Computed values

AgIn₂Se₄ (P4̄2m) by r2SCAN+rVV10 → Ag-4d N(E_F) per eV per Ag atom 0.51, In-5s N(E_F) per eV per In atom 0.006, In-5p N(E_F) per eV per In atom 0.039, Se-4p N(E_F) per eV per Se atom 0.89
Mg₂Pd₉Ag (P4/mmm) by r²SCAN → Pd-4d N(E_F) per eV per Pd atom 1.05, Ag-4d N(E_F) per eV per Ag atom 0.066
KPuN₂ (R3̄m) by r²SCAN → Pu-6d N(E_F) per eV per Pu atom 0.067, Pu-5f N(E_F) per eV per Pu atom 1.03, N-2p N(E_F) per eV per N atom 0.13
HfZrTiNi₃PdAs₄ (Pm) by r²SCAN → Hf-5d N(E_F) per eV per Hf atom 0.18, Zr-4d N(E_F) per eV per Zr atom 0.18, Ti-3d N(E_F) per eV per Ti atom 0.38, Ni-3d N(E_F) per eV per Ni atom 0.15, Pd-4d N(E_F) per eV per Pd atom 0.062, As-4s N(E_F) per eV per As atom 0.004